formula  symmetry  system  functional  result
TlIO3  #160  neutral V_I center, 45-site supercell  PBE0  theoretical HOMO-LUMO gap 2.919 eV; net magnetic moment of the simulation cell (spin only) 1 μ_B; largest single-site spin moment (m_max) 0.336 μ_B
Pd6CuSn2  #136  In_Pd center (13-fold site), 1 in every 24 substituted  PBEsol  substitution energy E_sub 0.85 eV
CdVO3  #62  (100)-oriented surface, 21.4-Å-thick slab  HSE06  γ_surf 0.65 J m⁻²
SrAl4O7  C2/c  Zr substituting for Al (site 1 of 2), 1 in 8  rMGGAC  net magnetic moment of the simulation cell (spin only) 1 μ_B